Calculated properties

wurtzite GaN (P63mc), Al on Ga's site next to a vacancy of Ga, charge 0, spin 3/2, about Cs symmetry, nucleus: Ga with 4 N at 1.92 to 1.96 Å, 1.92 Å from the atom with the most spin, mean of 2 alike, the higher in isotropic coupling's size of 2 such by DFT-HSE06 (remark: the isotropic part lacks core polarization) -> principal value of A(⁶⁹Ga) closest to zero -30.9 MHz, intermediate-magnitude principal value of the ⁶⁹Ga hyperfine tensor -31.6 MHz, principal value of A(⁶⁹Ga) with the greatest magnitude -32.4 MHz